Simulation summary

## Y4PtAu3 (Pmm2)
r²SCAN results
width of hyperbolic range: 0.00 eV
mean interband ε2 from 800 to 2500 nm: 40

## BiCu3Cr4O12 (Im-3)
r2SCAN+U results
field gradient's asymmetry (Cr): 0.00
quadrupole coupling size (Cr): 16.7 MHz
highest NQR line (Cr): 8.33 MHz
field gradient Vzz (O): -2.75 ×10²¹ V/m²
field gradient's asymmetry (O): 0.78
quadrupole coupling size (O): 1.70 MHz

## MoNiPt2 (I4/mmm)
r²SCAN results
plasma frequency: 4.76 eV
rms Fermi velocity: 4.24 ×10⁵ m/s
resistivity times mean free path: 9.84 ×10⁻¹⁶ Ω m²
lowest plasma frequency: 3.75 eV
highest plasma frequency: 5.19 eV
resistivity times mean free path along best axis: 8.61 ×10⁻¹⁶ Ω m²

## Ti2CoIr2AuAl2 (P-4m2)
r²SCAN results
sizes of spin moments (with spin-orbit coupling, Co): 1.63 μB
net spin moment (with spin-orbit coupling): 1.85 μB per formula unit

## Ag3Zn2Ga6 (R-3m)
r²SCAN results
shear modulus: 15.8 GPa
Young's modulus: 44.5 GPa
Poisson ratio: 0.40
density: 7.84 g/cm³
hydrostatic bulk modulus: 74.9 GPa
universal anisotropy index: 7.8

## BiGaCl4 (C2/c)
r2SCAN+rVV10 results
electron mass (along b): 0.49 m_e
electron mass (at 14° from c): 0.84 m_e
electron mass (at 14° from the normal to the bc plane): 2.2 m_e

## Mg3ZrPd4 (P4/mmm)
r²SCAN results
volume: 16.4 Å³ per atom

## BaGeSiS4 (P21/m)
HSE results
theoretical band gap: 3.40 eV

## BaSrSiSe4 (P21/m)
r2SCAN+rVV10 results
nearest neighbours (Si–Se): 2.26 Å
nearest neighbours (Sr–Se): 3.15 Å
nearest neighbours (Ba–Se): 3.21 Å

## BaLaPuO6 (P-31c)
r²SCAN results
sizes of spin moments (with spin-orbit coupling, Pu): 1.06 μB
net spin moment (with spin-orbit coupling): 0.96 μB per formula unit

## Na3Cd2NpS6 (C2/m)
HSE results
theoretical least direct gap: 1.61 eV

## K3AcNp2S6 (C2/m)
r2SCAN+rVV10 results
theoretical band gap: 0.82 eV